polar orthorhombic Hf0.5Zr0.5O2 whose cation sites are 3.12% La and 3.12% Gd, with 1.56% of the O sites vacant to compensate (stress-free boundary conditions, one quasirandom Hf15Zr15LaGdO63 simulation cell, whole-cell polarization switching that swaps polar and spacer layers) was studied in LDA (remark: the same calculation in r2SCAN+rVV10 missed its lab check; real films switch at far lower fields), where its intrinsic coercive field from the path's steepest slope (forward) equals 9.4 MV/cm and its intrinsic coercive field from the path's steepest slope (backward) equals 8.8 MV/cm.
H diffusion along the Σ19 (116)[1-10] symmetric tilt grain boundary in bcc Mo was studied in RPBE (remark: the same calculation in r2SCAN missed its lab check), where its activation energy including any defect formation (along [1-10]) equals 0.15 eV, its activation energy including any defect formation (along [33-1]) equals 1.08 eV, its activation energy in the easiest direction minus the bulk's equals -0.01 eV and its activation energy in the easiest direction minus the bulk's, plus the segregation energy equals -0.91 eV.
Within HSE06, the (Li_Zn + Li_Zn) complex in ZnO (charge -1, spin 1/2, about C1 symmetry, nucleus: Li with 4 O at 1.92 to 2.04 Å, part of the defect, 2.04 Å from the atom with the most spin) is found to have a principal ⁷Li hyperfine value (smallest in size) of 3.09 MHz, a principal ⁷Li hyperfine value (middle in size) of -5.07 MHz and a principal ⁷Li hyperfine value (largest in size) of -5.82 MHz.
Within r2SCAN, a freestanding (10-10) thin film (t = 1.27 nm) of hexagonal Ti (P63/mmc) (10-atomic-layer slab, Ti-terminated on both sides with an unrelaxed first interlayer spacing of 0.85 Å) (remark: magnetic here, unlike the bulk, perhaps spuriously; functionals differ widely on its moments) is found to have a largest atomic magnetic moment of 1.06 μB, a lowest atomic magnetic moment (negative if opposed to the largest) of -0.21 μB and a net sum of the atomic magnetic moments (per 10-atom cell) of 2.36 μB.
Within transition-state theory on r²SCAN+rVV10, the etch step (*O)2Si(CH3)2 + HF(g) + NH3(g) → (*O)2SiF(CH3) + CH4(g) + NH3(g) (HF replacing CH3, with NH3 as the proton's relay) on a-SiO2 with Si-CH3 species at an areal density of 4.1 nm⁻² (attack on the 1.84 Å bond of the Si with pre-reaction bonds to O (1.64, 1.65 Å) and C (1.84, 1.85 Å), in a cell of 1.45 nm²) (remark: this method missed its lab check on barriers; a higher saddle may lie on the way; may include the release of crowding strain; one patch of a glass that a learned potential made; one site of one small amorphous model) is found to have a log10 of the rate constant of crossing the barrier in s⁻¹ (from the adsorbed state, 25 °C) of -13.3 and a log10 of the rate constant of crossing the barrier in s⁻¹ (from the adsorbed state, 250 °C) of -2.8.
Within r²SCAN ΔSCF, Re_Mo in molybdenite (MoS2) (P63/mmc) (2H polytype, at the measured lattice, charge +1, atom: S with 1 Re at 2.38 Å and 2 Mo at 2.40 Å, 2.4 Å from the defect) (remark: such values missed their lab check, which had only other elements) is found to have a core-level S 2p binding-energy shift (relative to the perfect crystal) of 0.70 eV, an initial-state part of the S 2p shift (relative to the perfect crystal) of 0.70 eV and a final-state (screening) part of the S 2p shift (relative to the perfect crystal) of 0.00 eV.
Co on Sn's site in rutile SnO2 (P42/mnm) (in its lowest form at each charge) was studied in HSE06 (remark: the supercell may bias an open shell's anisotropy; not checked against measurements), where its slope of the formation energy with tensile biaxial strain in the (001) plane (charge 0) equals 153 meV/% and its slope of the formation energy with tensile strain under uniaxial stress along [100] (charge 0) equals 32 meV/%.
Within HSE06 band edges on the r²SCAN+rVV10 line-up, the short-circuited Pd(110)/Pca2_1-Hf0.5Zr0.5O2(001)/Pd(110) heterostructure (8-cation-layer film, cation-ordered, fcc Pd electrodes strained to the film's lattice, monodomain, sharp interfaces, polarization referenced to the cubic fluorite phase) (remark: this method missed its lab check; an electrode reconstructed) is found to have an electron barrier (interface that the polarization points away from) of 2.96 eV, an electron barrier (interface that the polarization points toward) of 3.44 eV, a hole barrier (interface that the polarization points away from) of 2.80 eV and a hole barrier (interface that the polarization points toward) of 2.32 eV.
gaseous Mg(EtCp) (name: (ethylcyclopentadienyl)magnesium) was studied in G0W0@ωB97X-D3(BJ)//ωB97X-D3(BJ) (remark: not checked against measurements), where its binding energy of occupied level 13 (counted from the highest, with levels of like energy grouped) equals 17.5 eV, its binding energy of occupied level 14 (counted from the highest, with levels of like energy grouped) equals 17.9 eV, its binding energy of occupied level 15 (counted from the highest, with levels of like energy grouped) equals 20.3 eV, its binding energy of occupied level 16 (counted from the highest, with levels of like energy grouped) equals 22.1 eV, its binding energy of occupied level 17 (counted from the highest, with levels of like energy grouped) equals 24.5 eV and its binding energy of occupied level 18 (counted from the highest, with levels of like energy grouped) equals 26.7 eV.
the NH3-promoted aqueous-phase hydrolysis of the Al-N linkage in the Al(OH)2(H2O)-NHAl(OH)2(H2O) cluster representing AlN (microsolvated by 3 additional H2O, c(etchant) = 1 mol/L, bond hydrolysis) was studied in LC-ωPBE-D3(BJ)/SMD//B3LYP-D4 (remark: this method missed its lab check; the change with temperature is unreliable; the metal has fewer neighbors than in many solids, so may react far more easily than its film; the metal may hold too few waters; ωB97M-V's barriers on metals are below measured ones; forms with a further bridge, which can be much lower, were left out), where its log10 of the Eyring rate per bond in s⁻¹ (80 °C, 1 mol/L of etchant) equals 5.0.
An In atom (bonded to 5 O; 2.79 Å from the defect) at an O vacancy with one H 2.3 Å away (charge -1; as H on metal; the missing O was bonded to 1 In and 2 Ga; the metals nearest to the vacant site are Ga at 1.7 Å, In at 1.7 Å, Ga at 2.2 Å, Zn at 3.2 Å and In at 3.2 Å) in amorphous In-Ga-Zn oxide (In:Ga:Zn = 2:1:1) was studied in LAK on r²SCAN geometries (remark: such values missed their lab check, which had only other elements; a learned potential made the glass; it may ionize in a larger cell; metals trap two of the electrons, and in HSE06 such forms are almost never as stable as charge +1), where its quadrupole coupling C_Q of ¹¹⁵In equals 244 MHz.
Within ωB97M-V//ωB97X-D3(BJ), the gas-phase ligand exchange Co(acac)2 + SiH2I2 → Co(acac)I + SiH2IOC(CH3)(CHC(CH3)(O)) (acac: acetylacetonate) (remark: not checked against measurements) is found to have a reaction enthalpy at 298 K of 15.7 kJ/mol, a Gibbs energy of reaction at 100 °C and 1 bar of 8.7 kJ/mol, a Gibbs energy of reaction at 200 °C and 1 bar of 6.8 kJ/mol, a Gibbs energy of reaction at 300 °C and 1 bar of 4.9 kJ/mol and a Gibbs energy of reaction at 400 °C and 1 bar of 3.1 kJ/mol.
Within r2SCAN, diffusion of interstitial Rh in cubic RuSi (Pm-3m) is found to have a Bader charge of Rh (at the transition state) of -1.25 e, a magnetic moment of Rh (at the transition state) of 0 μB, a relaxation volume (at the transition state) of 28.2 Å³, a shortest Rh-Si distance (at the transition state) of 2.10 Å and a shortest Rh-Ru distance (at the transition state) of 2.29 Å.
Within HSE06, Mn_Hf in hafnon (HfSiO4) (overall spin moment 4 μB when the defect charge is +1, 3 μB when it is 0) (remark: the spin is unsure; such values missed their lab check) is found to have an emission width at 0 K (electron capture at charge +1) of 0.59 eV.
An O atom (bonded to 3 In; to 3 In and 1 Ga without the defect; 2.39 Å from the defect) at interstitial H (charge +1; as a hydroxyl; nearest metals Ga at 2.5 Å, In at 2.5 Å, In at 2.6 Å, In at 2.6 Å and In at 3.1 Å) in amorphous indium-gallium oxide (3:1 In:Ga) was studied in LAK on r²SCAN geometries (remark: such values missed their lab check; a learned potential made the glass), where its quadrupole coupling C_Q of ¹⁷O equals 3.54 MHz.
Within r2SCAN, an O atom (bonded to 1 In, 1 Ga and 2 Zn; to 1 Ga and 2 Zn without the defect; 3.94 Å from the defect) at interstitial H (charge -1; as H on metal; nearest metals Zn at 1.7 Å, Ga at 2.0 Å, Zn at 2.0 Å, Ga at 3.1 Å and Zn at 3.2 Å) in amorphous In-Ga-Zn oxide (In:Ga:Zn = 2:1:2) (remark: such values missed their lab check; a learned potential made the glass; usually not the lowest form at this charge) is found to have a quadrupole coupling C_Q of ¹⁷O of 1.67 MHz and a field-gradient asymmetry η of 0.43.